isolated slab with 6 metal-atom layers built from bulk ferroelectric Pca21 ZrO2 in the (010) orientation, polar axis c, with 3 H2O taken up on each face per 27 Å² cell
functional: HSE06 on r2SCAN+rVV10 geometries
remark: not checked against measurements; the bare film is only metastable; some molecules are loosely bound and turn easily; sensitive to the arrangement of H
change in ionisation energy from the bare film (from the bulk band edge, mean of both faces): -1.24 eV